Fe2Zn3 (P-3m1)
functional: DFT-PBEsol
elastic stiffness coefficient c44: 25.32 GPa
maximum site-projected spin moment: 2.034 Bohr magnetons

HgZnSn2P4 (I-4)
functional: PET-OMAD-S (machine-learned potential)
elastic stiffness coefficient c44: 43.83 GPa
VRH Poisson's ratio: 0.292
longitudinal acoustic velocity (polycrystalline average): 4.489 km/s
polycrystalline transverse sound velocity: 2.431 km/s
elastic Debye temperature θD: 281.7 K